Computed values

Pb4S2SeTe (Pm) by rev-vdW-DF2 -> mean radius of the first coordination shell around the lead site 2.987 angstrom
PbSi₇C₅Ge₃ (No. 6) by GGA-PBEsol -> mean radius of the first coordination shell around the lead site 2.841 angstrom
Pb₂OF₅ (No. 12) by GGA-PBEsol -> mean radius of the first coordination shell around the lead site 2.239 angstrom
Pb₄SSeTe₂ (No. 6) by rVV10 -> mean radius of the first coordination shell around the lead site 3.056 angstrom
Pb₅Si₃C₂ (No. 8) by r²SCAN -> mean radius of the first coordination shell around the lead site 3.120 angstrom
Pb₄NF₄Cl (No. 8) by rVV10 -> mean radius of the first coordination shell around the lead site 2.377 angstrom
Pb₃C₅ (No. 8) by rev-vdW-DF2 -> mean radius of the first coordination shell around the lead site 2.539 angstrom
Pb₆SSe₂Te₃ (No. 5) by GGA-PBE (remark: doubtful: the result may have an error that comes from the set-up or the analysis) -> mean radius of the first coordination shell around the lead site 3.129 angstrom
Pb2SeCTe5 (P3m1), at 2 GPa by rev-vdW-DF2 (remark: doubtful: the result may have an error that comes from the set-up or the analysis) -> mean radius of the first coordination shell around the lead site 3.131 angstrom
Pb₂TeSeO₆ (No. 6) by GGA-PBEsol -> mean radius of the first coordination shell around the lead site 2.734 angstrom
Pb₄SOSeTe (No. 6) by rVV10 -> mean radius of the first coordination shell around the lead site 2.810 angstrom
Pb6SiC5 (Cm) by r²SCAN -> mean radius of the first coordination shell around the lead site 2.618 angstrom